Simulation summary

[CuF3]²⁻ dissolved in water (distorted T-shaped, singlet) was studied in ωB97M-V/SMD//B3LYP-D4 with no outer waters, where its HOMO energy equals -7.525 eV, its ε_LUMO (orbital may be diffuse) equals 0.988 eV, its continuum solvation energy equals -940.1 kJ mol⁻¹ and its electric dipole moment μ (centre-of-mass origin) equals 4.88 D.
[Ta(CH3O3S)(OH)4(H2O)](aq) (distorted octahedral, singlet, ligand bound by 1 sulfuryl O; ligand, in any protonation state: methanesulfonate) was studied in ωB97M-V/SMD//B3LYP-D4 with no outer waters, where its HOMO energy equals -10.862 eV, its ε_LUMO (orbital may be diffuse) equals 0.648 eV, its continuum solvation energy equals -169.5 kJ mol⁻¹ and its dipole moment equals 12.65 D.